Computed values

anatase titanium dioxide, Cr_Ti, charge +1, spin 1/2, about Cs symmetry, nucleus: O with 2 Ti at 1.93 to 1.96 Å and 1 Cr at 1.98 Å, 1.98 Å from the atom with the most spin; HSE06; principal component of A(¹⁷O) with the smallest absolute value -0.48 MHz; ¹⁷O principal hyperfine coupling constant (middle by magnitude) 0.90 MHz; largest-magnitude principal value of the ¹⁷O hyperfine tensor 6.83 MHz; core-polarisation term of the isotropic ¹⁷O HFCC -2.29 MHz
CaTiO₃ perovskite with 1 Ca→K and 1 Ti→Ta substitutions per 8 formula units, P1, one SQS, σij = 0, pseudocubic frame with a ≤ b ≤ c; r2SCAN+rVV10 (remark: not checked against measurements; the perovskite cell's tilts and polarity may come from its cation order); mean bridging-anion bond angle between neighbouring octahedra 156.4 degrees; maximum deviation of the cell angles from 90° 0.7 degrees
the reaction CH3CH2I* → CH2CH2I* + H* on Mo(110) precovered with 2.3 (EtCp) per nm², 1.75 nm² cell; harmonic transition-state theory on RPBE//rev-vdW-DF2 (remark: the path may rise further; only an estimate, as no saddle converged; may be too fast, as any rise to the separated fragments isn't counted; a reactant or product has no intact minimum; further bonds break past the saddle; the reactant is unbound in this method, so this means little); log10 of the forward rate constant in s⁻¹ at 200 °C 6.7; log10 of the forward rate constant in s⁻¹ at 300 °C 7.6; log10 of the forward rate constant in s⁻¹ at 400 °C 8.3
In-Ga-O in the amorphous phase (In:Ga at. ratio 2:1), O atom (neighbours Ga at 1.87 Å (which has 4 O), In at 2.10 Å (6 O), In at 2.13 Å (6 O)), defect-free quenched model 5 in its rearranged, lower-energy state, convolved with a 1 eV broadening function, energy axis calibrated on the observed ZnO peak; LAK with a full core hole on r2SCAN geometries (remark: not checked against measurements; a learned potential made the glass); absolute height of the 1st of 4 peaks in the oxygen K-edge absorption spectrum 0.95 Mb; cross section at the 2nd of 4 maxima in the O K-edge NEXAFS 0.86 Mb; σ_abs at the 3rd of 4 O K-edge peaks 0.87 Mb; O K-edge NEXAFS peak height (absolute cross section, 4th of 4 peaks) 0.57 Mb
reaction Ru(EtCp)2* → Ru(EtCp)* + (EtCp)* on Ru(10-15) precovered with 11.8 H per nm², simulation cell of 1.69 nm² in the surface plane; optB88-vdW//rev-vdW-DF2 (remark: the same calculation in rev-vdW-DF2 missed its lab check on clean surfaces' barriers; an adsorbate's ring lies on the surface, and has nearly left its metal; an adsorbed state may be short-lived); reaction barrier measured from the adsorbed reactant 0.54 eV
reaction SiH2I2* → SiH2I* + I* on Si-terminated C54-TiSi2(111) precovered with 3.9 (Cp) per nm², simulation cell of 1.82 nm² in the surface plane; harmonic transition-state theory on rev-vdW-DF2 (remark: this method missed its lab check on clean surfaces' barriers; an adsorbed state may be short-lived; it may split as it lands; the layer has a lower arrangement that the search missed; the barrier may be far too high, as the top wasn't joined to the reactant; no saddle, as the path falls straight to the products); log10 of the forward rate constant in s⁻¹ at 200 °C 3.9; log10 of the forward rate constant in s⁻¹ at 300 °C 5.2; log10 of the forward rate constant in s⁻¹ at 400 °C 6.1
a single Au adatom at a B step (with a triangular microfacet) of Ir(111); transition-state theory on PBEsol with r2SCAN+rVV10's prefactor (remark: the same calculation in r2SCAN+rVV10 missed its lab check on barriers); rate constant k(25 °C) per path for hops along the step's lower edge 830 s⁻¹; rate constant k(100 °C) per path for hops along the step's lower edge 60000 s⁻¹; rate constant k(250 °C) per path for hops along the step's lower edge 7.9e+06 s⁻¹; rate constant k(400 °C) per path for hops along the step's lower edge 1.2e+08 s⁻¹
an α-In2Se3-type monolayer of Al2SeTe2 (Se-Al-Te-Al-Te from the bottom), relaxed from a polar start, fourfold metal below and sixfold above; r2SCAN+rVV10 (remark: not checked against measurements; another form is lower than the polar one); top of the valence band at 0.22 of the distance from Γ to M referred to the vacuum level above -5.545 eV; conduction band minimum at Γ relative to the top vacuum level -5.002 eV
a Si dangling bond (backed by two O and one Si) near the interface of SiO2 on Si(111), 1.4 Å into the amorphous SiO2 from interface 1, total charge 0, reaction: Si• + HCl → Si-Cl + H; r2SCAN (remark: one path at one site in one model; the released atom ends up bonded, not free; the start was held apart, and is no minimum; the path dips below its start; not checked against measurements); energy of the initial state with respect to the neutral dangling bond plus free HCl 0.32 eV
In-Zn-O in the amorphous phase (In:Zn at. ratio 5:1), O atom (bonded to 3 In and 1 Zn at 2.04 to 2.31 Å), pristine, quenched model 3; r2SCAN with semicore states (remark: such values missed their lab check; a learned potential made the glass); ¹⁷O quadrupole coupling constant (C_Q) -1.87 MHz
bare (111) slab of bixbyite-phase In₂O₃, F atom (in F5Mo; bonded to Mo, and to In of the surface; F-Mo 1.93 Å, F-surface In 2.30 Å; one of 2 alike) of reacted MoF6 (split into F5MoO (with O from the slab, on In) and F (on In)), adsorption density 0.56 nm⁻²; PBEsol ΔSCF on r2SCAN+rVV10 geometries (remark: not checked against measurements; other products may be lower; less sure, as electrons probably drifted into a level that the hole pulls down); F 1s core-level shift (CLS) from the line of F bound to Mo in gas-phase MoF₆ -2.07 eV
reconstructed amorphous SiO₂ with F, one impact of a neutral 25 eV Ar atom, normal incidence, aimed 0.1 Å from the highest Si atom, on a line passing 0.89 Å from an F 0.8 Å above the top and 0.10 Å from an Si 0.4 Å below the top, slab at 0 K; r2SCAN (remark: not checked against measurements; one trajectory, not a mean; a learned potential made the glass); residual energy change ΔE (relaxed slab and departed species at rest minus unperturbed slab and free projectile) 3.40 eV
ZnInGaO4 (space group R3m), Hf on Ga's site, ordered model, charge +1, no free-carrier scattering, 1e20 defects/cm³; PBEsol (partly with r2SCAN force constants) + T-matrix and Boltzmann transport (remark: the same calculation in r2SCAN missed its lab check on dopants that give free carriers; the defect's scattering is probably a little low; the real, disordered material conducts heat much less well); c-axis lattice thermal conductivity κL at 300 K 14.9 W/m·K
hexagonal gallium nitride, As_N–Sc_Ga, charge +2, spin 1, about Cs symmetry, nucleus: Ga with 3 N at 1.89 to 1.91 Å and 1 As at 2.39 Å, 2.39 Å from the atom with the most spin; HSE06 (remark: the isotropic part lacks core polarization); A_iso(⁶⁹Ga) -71.8 MHz; b(⁶⁹Ga) (axial hf term, A∥ = a + 2b) 13.2 MHz
breakdown of RuH(PF₃)₂ already adsorbed on Al/Ru-terminated RuAl(110) into RuH(PF₃)* and PF₃*; harmonic transition-state theory on optB88-vdW//rev-vdW-DF2 (remark: the same calculation in rev-vdW-DF2 missed its lab check on barriers; a ligand is bound by another atom than usual); log10 of the reverse reaction rate per site in s⁻¹ at unit coverages and 300 °C 3.3
AuSn (space group P63/mmc), NiAs-type structure, in shear on (10-10) along [-12-10], other stresses relaxed; r2SCAN (remark: past the first instability in r2SCAN); energy increase ΔE relative to the unsheared crystal at 31.5% shear strain 90.6 meV/atom; energy increase ΔE relative to the unsheared crystal at 33.2% shear strain 99.1 meV/atom; energy increase ΔE relative to the unsheared crystal at 35% shear strain 107.6 meV/atom